Simulation summary

DD-RSH-CAM run on alpha-GeSe in Pnma, Au on Ge's site (remark: this charge state isn't settled) finished: nearest-neighbour distance dNN of Au (neighbour: Se), charge +1 = 2.54 angstrom, Δr(Au) from the lattice site, q = +1 = 1.31 angstrom